Calculations on tetragonal Be2Cm2GeO7 [#113] with DFT-r2SCAN yield an electrons per atom (filled shells, Cm 6d) of 1.1, a band centre from the valence band top (filled shells, Cm 6d) of -3.19 eV, an electrons per atom (filled shells, Cm 5f) of 7.1, a band centre from the valence band top (filled shells, Cm 5f) of -0.80 eV, an electrons per atom (filled shells, Ge 4s) of 0.5 and a band centre from the valence band top (filled shells, Ge 4s) of -8.07 eV.

With DFT-r2SCAN, we obtain for CaAg4Al8Si [P4mm] an electrons per atom (filled shells, Ag 4d) of 9.7, a band centre from the Fermi level (filled shells, Ag 4d) of -6.36 eV, an electrons per atom (filled shells, Al 3p) of 2.3, a band centre from the Fermi level (filled shells, Al 3p) of -3.53 eV, an electrons per atom (filled shells, Si 3p) of 3.4 and a band centre from the Fermi level (filled shells, Si 3p) of -3.36 eV.